Simulation summary

Compound  Symmetry  Case  Functional  Remark  Result
Al3BN2P2  P-4m2  -  r2SCAN  -  theoretical maximum bandgap in the neighbourhood of the Fermi energy 0.710 eV; theoretical occupied-unoccupied gap 0.710 eV
cubic potassium bismuthide  Fm-3m, cubic  neutral Cu interstitial, 32 atoms per supercell  HSE06  doubtful: the k-mesh, or the interpolation on it, may be too coarse  theoretical maximum bandgap in the neighbourhood of the Fermi energy 0.382 eV; total spin moment m_s of the cell 1 Bohr magnetons